Calculated properties

Within r2SCAN, a free-standing 0.39 nm thick (111) film of HfN in Fm-3m (3 atomic layers, both faces Hf-terminated, 300 K, current along [10-1], by projection on atomic spheres) (remark: magnetic here, unlike the bulk, perhaps spuriously) is found to have a G_layer/G_total (ballistic, layer 1 from the top, Hf) of 47.7 % and a G_layer/G_total (ballistic, layer 2 from the top, N) of 4.7 %.